C22H14N2 (P21/c, #14) | HSE06+D3(BJ) (remark: without LO-TO splitting) | top optical phonon: 3618 cm⁻¹
In6BiNi2Pd (Pm, #6) | SevenNet-0 (machine-learned potential) (remark: without LO-TO splitting) | top optical phonon: 196 cm⁻¹
FeIr4In3 (P4/mmm) | PBEsol (remark: without LO-TO splitting) | top optical phonon: 221 cm⁻¹
AgIn2Sb (P4/mmm, #123) | PBEsol (remark: without LO-TO splitting) | top optical phonon: 117 cm⁻¹
ReNb2WSe8 (P-6m2) | GFN1-xTB (tight binding) (remark: without LO-TO splitting) | top optical phonon: 296 cm⁻¹
InAl4P4Sb (R3m) | PET-OMAD-S (machine-learned potential) (remark: without LO-TO splitting) | top optical phonon: 441 cm⁻¹
Cs2NbI6 (Fm-3m) | PBEsol (remark: without LO-TO splitting) | top optical phonon: 184 cm⁻¹
IrSbS (P21/c, #14) | PET-MAD-S 1.6 (machine-learned potential) (remark: without LO-TO splitting) | top optical phonon: 339 cm⁻¹
RuMnHf4 (Pmmn, #59) | PET-OMat-S (machine-learned potential) (remark: without LO-TO splitting) | top optical phonon: 229 cm⁻¹
Ge4SeTe3 (Cm) | PBEsol (remark: without LO-TO splitting) | top optical phonon: 180 cm⁻¹
Hg3Be4S6Se (R3m, #160) | PET-OMat-S (machine-learned potential) (remark: without LO-TO splitting) | top optical phonon: 636 cm⁻¹
C3H5N3O8 (Cmc21, #36), pressurized to 8 GPa | r2SCAN+D3(BJ) (remark: without LO-TO splitting) | top optical phonon: 3283 cm⁻¹
Pd2ZrMg (P63/mmc, #194) | EAM (force field) (remark: doubtful: it relaxed to a cell whose proportions differ from the given one's by over 8%; without LO-TO splitting) | top optical phonon: 353 cm⁻¹
K2Ge2Se5 (P21/c, #14) | PBEsol (remark: without LO-TO splitting) | top optical phonon: 318 cm⁻¹
RhCs3F6 (R-3, #148) | PET-MAD-S 1.6 (machine-learned potential) (remark: without LO-TO splitting) | top optical phonon: 515 cm⁻¹
PbPt5P (P4/mmm, #123) | PBEsol (remark: without LO-TO splitting) | top optical phonon: 347 cm⁻¹
Ir3UB2 (P6/mmm, #191) | PBEsol (remark: without LO-TO splitting) | top optical phonon: 669 cm⁻¹
V3Nb (P4/nmm, #129) | r²SCAN (remark: without LO-TO splitting) | top optical phonon: 271 cm⁻¹
MnFe3Si4 (R3) | MACE-MPA-0 (machine-learned potential) (remark: without LO-TO splitting) | top optical phonon: 397 cm⁻¹
La2Cu2AlInGa4 (Pmm2) | PBEsol (remark: without LO-TO splitting) | top optical phonon: 289 cm⁻¹
Al3NiW2 (R-3m, #166) | EAM (force field) (remark: doubtful: it relaxed to a cell whose proportions differ from the given one's by over 8%; without LO-TO splitting) | top optical phonon: 467 cm⁻¹
CdSnGe2As4 (P1, #1) | PET-OMat-S (machine-learned potential) (remark: without LO-TO splitting) | top optical phonon: 242 cm⁻¹
Al6Cu3Rh (P3m1, #156) | HSE06 (remark: without LO-TO splitting) | top optical phonon: 367 cm⁻¹
Ni4Sr2GeP3 (Amm2, #38) | MACE-MPA-0 (machine-learned potential) (remark: without LO-TO splitting) | top optical phonon: 299 cm⁻¹
Co3Fe3Mn2Hf4 (R-3m, #166) | PBEsol (remark: without LO-TO splitting) | top optical phonon: 342 cm⁻¹
CuNpAsO (P4/nmm, #129) | MACE-MPA-0 (machine-learned potential) (remark: without LO-TO splitting) | top optical phonon: 386 cm⁻¹
PbIn2 (Fm-3m, #225) | PET-OMat-S (machine-learned potential) (remark: without LO-TO splitting) | top optical phonon: 79 cm⁻¹
Re3Ge (Pm-3n, #223) | MACE-MPA-0 (machine-learned potential) (remark: without LO-TO splitting) | top optical phonon: 210 cm⁻¹
Cd3Zn5Te8 (R3m) | PET-OMAD-S+D3(BJ) (machine-learned potential) (remark: without LO-TO splitting) | top optical phonon: 205 cm⁻¹
Ni3Pt3Co4 (P3m1, #156) | PET-OMat-S (machine-learned potential) (remark: without LO-TO splitting) | top optical phonon: 290 cm⁻¹
VSn3N (C2/m, #12) | PET-OMAD-S (machine-learned potential) (remark: without LO-TO splitting) | top optical phonon: 734 cm⁻¹
In3BiO7 (Cmcm) | SevenNet-0 (machine-learned potential) (remark: without LO-TO splitting) | top optical phonon: 701 cm⁻¹